diamond-cubic Ge in Fd-3m, B on Ge's site next to Si on Ge's site, at the measured lattice, charge -1
functional: DFT (r2SCAN)
remark: such values missed their lab check; one k-point can split like atoms by about 0.3 eV
initial-state Ge 2p binding-energy shift from the perfect crystal (mean over 3 atoms 2.7 Å from the defect's centre): -0.23 eV
initial-state Ge 2p binding-energy shift from the perfect crystal (mean over 3 atoms 3.0 Å from the defect's centre): -0.23 eV
initial-state Ge 2p binding-energy shift from the perfect crystal (mean over 6 atoms 4.1 Å from the defect's centre): -0.23 eV
initial-state Ge 2p binding-energy shift from the perfect crystal (mean over 2 atoms 4.8 Å from the defect's centre): -0.20 eV

rutile GeO2 in P42/mnm, F on O's site next to a vacancy of O, charge +1
functional: DFT (r2SCAN)
remark: such values missed their lab check
initial-state Ge 2p binding-energy shift from the perfect crystal (mean over 2 atoms 1.4 Å from the defect's centre): 0.49 eV
initial-state O 1s binding-energy shift from the perfect crystal (mean over 3 atoms 2.4 Å from the defect's centre): 0.41 eV
initial-state Ge 2p binding-energy shift from the perfect crystal (one atom 3.2 Å from the defect's centre): 0.34 eV
initial-state Ge 2p binding-energy shift from the perfect crystal (one atom 3.4 Å from the defect's centre): 0.63 eV
initial-state O 1s binding-energy shift from the perfect crystal (mean over 4 atoms 3.6 Å from the defect's centre): 0.26 eV
initial-state O 1s binding-energy shift from the perfect crystal (mean over 4 atoms 3.7 Å from the defect's centre): 0.61 eV

zinc-blende GeSi, sulfur at the silicon position, +2 charge state in the ordered alloy
functional: DFT (r2SCAN)
remark: such values missed their lab check; one k-point can split like atoms by about 0.3 eV
initial-state Ge 2p binding-energy shift from the perfect crystal (mean over 4 atoms 2.5 Å from the defect's centre): 1.44 eV